Calculated properties

The etch step *RuO + *F → RuOF(g) (the Ru is an adatom, and takes F from the terrace) on Ru(10-10) with 1.1 F/nm² on the terrace (0.92 nm² cell) was studied in r2SCAN+rVV10 (remark: not checked against measurements; r2SCAN+rVV10's magnetism here may be an artefact; the product is barely a minimum), where its E_TS − E_products(ads) equals 0.00 eV.

The etch step (*Si)2SiI2 → the surface without it + SiI2(g) (SiI2 leaving; once the site has reacted with 1 HI) on Si(111) with a monolayer of H (one on each outermost Si atom) (1.15 nm² cell) was studied in rev-vdW-DF2//r2SCAN+rVV10 (remark: r2SCAN+rVV10 missed its lab check on barriers; the product is barely a minimum; the saddle may be that of another motion), where its transition-state energy relative to the adsorbed products equals 0.01 eV.

Within ωB97M-V//r2SCAN+rVV10, the reaction OH* + HCOOH → O2CH* + H2O (surface group's replacement) on hydroxylated anatase TiO2(001), with 4.7 terminal OH per nm² (1.28 nm² cell) (remark: not checked against measurements; a higher saddle may lie on the way; the saddle covers only a later part of the step; the saddle covers only part of the step) is found to have a barrier for the back reaction of the adsorbed products of -0.01 eV.

The etch step (*Ge)GeF3 + HF(g) + HF(g) → *GeH + GeF4(g) + HF(g) (HF breaking the last Ge-Ge back bond, with a second HF as the proton's relay; once the site has reacted with 2 HF) on Ge(111) with a monolayer of H (one on each outermost Ge atom) (1.25 nm² cell) was studied in HSE06-D3(BJ)//r2SCAN+rVV10 with a ωB97M-V cluster correction (remark: r2SCAN+rVV10 missed its lab check on barriers; may include the relief of strain in an etched pit; other bonds change too), where its E_a,rev (from an intermediate) equals 1.13 eV.

Within RPBE//r2SCAN+rVV10, the reaction MoCl4* → MoCl3* + Cl* (further dissociation; following MoCl5 → MoCl4* + Cl*; the grafted Mo is bonded to four Ta of the surface) on bare Ta(110) (1.23 nm² cell) (remark: not checked against measurements; a lower path may exist; other bonds change too; the starting surface has a lower form) is found to have an E_a,rev of 0.49 eV.

Within HSE06-D3(BJ)//r2SCAN+rVV10, the reaction TiCl4 → TiCl3* + Cl* (dissociative adsorption) on monolayer MoS2, with one top S in 16 missing (1.40 nm² cell) (remark: r2SCAN+rVV10 missed its lab check on barriers; a spin crossing wasn't calculated; its electronic state is in doubt; the saddle may be that of another motion) is found to have an E_a,rev of 0.47 eV.

Within RPBE//r2SCAN+rVV10, the etch step *Ta + *OH + HBr(g) → *Ta-Br + H2O(g) (HBr turning OH into H2O) on amorphous Ta2O5 with 4.7 OH per nm² (at a site with one Ta that starts bonded to O at 1.86, O at 1.90, O at 1.93, O at 1.97, O at 2.16 and O at 2.17 Å, 1.27 nm² cell) (remark: not checked against measurements; a barrierless path may exist; a higher saddle may lie on the way; one patch of a glass that a learned potential made; the saddle covers only a later part of the step; the saddle covers only part of the step; the surface is metastable, as it has a lower form) is found to have a transition-state energy relative to the adsorbed products of 0.06 eV.

The reaction Mg(C5H5)2(g) → MgC5H5* + C5H5* (dissociative adsorption; MgC5H5 goes to the N atom and C5H5 to the Ga atom) at two top atoms that face each other across a trough (bare Ga and bare N) on clean GaN(10-10) (1.32 nm² cell) was studied in ωB97M-V//r2SCAN+rVV10 (remark: r2SCAN+rVV10 missed its lab check on barriers; a higher saddle may lie on the way; a lower path may exist; crowded by its periodic images; the saddle covers only a later part of the step; the saddle covers only part of the step), where its E_a,rev equals 0.16 eV.

The etch step (*N)2Si(OH)2 + HF(g) → (*N)SiF(OH)2 + *NH (HF breaking the Si-N back bond; once the site has reacted with 1 H2O; the site also has a dative bond to *NH2) on β-Si3N4(0001) (NH2: 6.0 nm⁻², NH: 6.0 nm⁻²) (1.50 nm² cell) was studied in HSE06-D3(BJ)//r2SCAN+rVV10 with a CCSD(T) cluster correction (remark: r2SCAN+rVV10 missed its lab check on barriers; a higher saddle may lie on the way; a lower path may exist; includes the relief of any strain from the step before; other bonds change too), where its E_a,rev equals 2.50 eV.

The etch step (*Si)SiH3 + *Ge-H → *Si-*Ge + SiH4(g) (SiH4 leaving, with a neighbour's H; once the site has reacted with 2 H2) on hydrogen-passivated Si0.5Ge0.5(100)-2×1 surface with a single H bonded to every dimer atom (at the Si that starts bonded to H at 1.48, H at 1.49, H at 1.49 and Si at 2.35 Å, whose 2.35 Å bond breaks, 1.22 nm² cell) was studied in r2SCAN+rVV10 (remark: this method missed its lab check on barriers; a lower path may exist; may include the relief of strain in an etched pit; one random arrangement of the alloy), where its transition-state energy relative to the adsorbed products equals 0.31 eV.

Within rev-vdW-DF2//r2SCAN+rVV10, the reaction Ge-O-H* + ZnEt2 → Ge-O-ZnEt* + C2H6 (next cycle's ligand exchange; following O-H* + GeCl4 → O-GeCl3* + HCl and then O-GeCl3* + H2O → O-GeCl2(OH)* + HCl and then O-GeCl2(OH)* + H2O → O-GeCl(OH)2* + HCl and then O-GeCl(OH)2* + H2O → O-Ge(OH)3* + HCl; the grafted Ge is bonded to one O of the surface) on hydroxylated α-cristobalite SiO2(101) (single silanols, 4.9 OH/nm²) (1.63 nm² cell) (remark: r2SCAN+rVV10 missed its lab check on barriers; other bonds change too) is found to have a transition-state energy relative to the adsorbed products of 1.81 eV.

Within HISS, a Si dangling bond (backed by two Si and one Ge, a centre of the Pb family) near the interface of SiO2 on Si0.5Ge0.5(001) strained to the silicon lattice (0.9 Å into the Si0.5Ge0.5 from interface 1, total charge 0, reaction: Si• + H2O → Si-OH + H) (remark: one path at one site in one model; the bonds that change differ from those named; the released atom ends up bonded, not free; may include a change elsewhere in the stack; not checked against measurements) is found to have an E_a,rev of 1.33 eV.

The reaction O-H* + SiH2(NEt2)2 → O-SiH2(NEt2)* + HNEt2 (first ligand exchange) on hydroxylated wurtzite ZnO(10-10), with 3.0 terminal OH, 3.0 bridging OH and 3.0 H2O per nm² (1.34 nm² cell) was studied in r2SCAN+rVV10 (remark: this method missed its lab check on barriers; a higher saddle may lie on the way; a lower path may exist; crowded by its periodic images; the by-product is still bonded), where its barrier for the back reaction of the adsorbed products equals 0.15 eV.

The etch step *Al + *OH + HF(g) + HF(g) → *Al-F + HF(g) + H2O(g) (HF turning OH into H2O, with a second HF as the proton's relay) on surface-hydroxylated α-Al2O3(0001) with 15.3 OH_br per nm² (1.37 nm² cell) was studied in r2SCAN+rVV10 (remark: not checked against measurements; a barrierless path may exist; a higher saddle may lie on the way; a lower path may exist; a surface atom is also pulled from its site; the saddle covers only a later part of the step; the saddle covers only part of the step), where its E_TS − E_products(ads) equals 0.56 eV.

Within HSE06, missing O atom near the interface of amorphous Al2O3 with amorphous SiO2 (0.9 Å into the amorphous SiO2 from interface 1, total charge 0, reaction: Si-Si + H2O → Si-OH + H-Si) (remark: one path at one site in one model; an end point may not be fully relaxed; more than one step, with one saddle converged; the path dips below its end; the products have a lower arrangement; not checked against measurements) is found to have an E_a,rev of 1.25 eV.

The ligand transfer O* + Hacac → O-H* + acac*, which hands acac to a top W atom (originally bonded to 5 O) on bare monoclinic WO3(001) (1.08 nm² cell) was studied in RPBE//r2SCAN+rVV10 (remark: not checked against measurements; a higher saddle may lie on the way; a lower path may exist; its electronic state is in doubt; other bonds change too; the saddle covers only part of the step; the saddle may be that of another motion), where its reverse reaction barrier equals 0.08 eV.

a Si dangling bond (backed by two Si and one O) near the interface of HfO2 on Si(001) (0.4 Å into the Si from interface 1, the upper (001) face of Si against HfO2, total charge 0, reaction: Si• + HCl → Si-Cl + H) was studied in LC-ωPBE (remark: one path at one site in one model; the released atom ends up bonded, not free; an end point may not be fully relaxed; the climb out of an intermediate well exceeds this barrier; more than one step, with one saddle converged; the path dips below its end; the products have a lower arrangement; not checked against measurements), where its E_a,rev equals 1.11 eV.

The reaction O-H* + TaCl5 → O-TaCl4* + HCl (first ligand exchange) on OH-terminated amorphous HfO2 (6.7 OH/nm²) (1.19 nm² cell) was studied in r2SCAN+rVV10 (remark: this method missed its lab check on barriers; a higher saddle may lie on the way; one patch of a glass that a learned potential made; the saddle covers only a later part of the step; the saddle covers only part of the step; the saddle may be that of another motion), where its barrier for the back reaction of the adsorbed products equals 0.84 eV.

a Si dangling bond (backed by three O) near the interface of SiO2 on Si(110) (4.3 Å into the amorphous SiO2 from interface 2, total charge 0, reaction: Si-H + H2O → Si-OH + H2) was studied in r2SCAN+rVV10 (remark: one path at one site in one model; may include a change elsewhere in the stack; not checked against measurements), where its E_a,rev equals 2.12 eV.

Within HISS, an In dangling bond (backed by two P and one O) near the interface of HfO2 on In-terminated InP(001) (0.9 Å into the InP from interface 2, the lower cation-terminated (001) face of InP against HfO2, total charge +1, reaction: In-H → bare In + H in a nearby bond) (remark: one path at one site in one model; an end point may not be fully relaxed; more than one step, with one saddle converged; the products have a lower arrangement; not checked against measurements) is found to have an E_a,rev of 0.58 eV.

Within HISS, an In dangling bond (backed by two As and two O) near the interface of Al2O3 on In-terminated InAs(001) (1.0 Å into the InAs from interface 1, the upper cation-terminated (001) face of InAs against Al2O3, total charge 0, reaction: In• + NH3 → In-NH2 + H) (remark: one path at one site in one model; the released atom ends up bonded, not free; an end point may not be fully relaxed; may include a change elsewhere in the stack; not checked against measurements) is found to have an E_a,rev of 1.15 eV.

Within HSE06, missing O atom near the interface of amorphous HfO2 with amorphous SiO2 (2.9 Å into the amorphous HfO2 from interface 2, total charge +1, reaction: H in the O vacancy → the vacancy + H on a nearby anion) (remark: one path at one site in one model; the products have a lower arrangement; not checked against measurements) is found to have an E_a,rev of 0.11 eV and a ΔE = E_final − E_initial of 3.14 eV.

Within HSE06-D3(BJ)//r2SCAN+rVV10, the reaction NH3(g) → NH2* + H* (dissociative adsorption; NH2 goes to the In rest atom and H to the In adatom) at an adatom and the nearest rest atom (bare In and bare In) on clean InN(0001)-2×2 with In adatoms (1.30 nm² cell) (remark: r2SCAN+rVV10 missed its lab check on barriers; its electronic state is in doubt; the path was followed in a higher electronic state) is found to have an E_a,rev of 1.65 eV.

Within HISS, a regular Ge–O bond in the interfacial region of HfO2 on Ge(001) (0.0 Å into the Ge from interface 1, the upper (001) face of Ge against HfO2, total charge 0, reaction: Ge-O + H2 → Ge-H + H-O) (remark: one path at one site in one model; the bonds that change differ from those named; an end point may not be fully relaxed; the path dips below its end; not checked against measurements) is found to have an E_a,rev of 1.77 eV.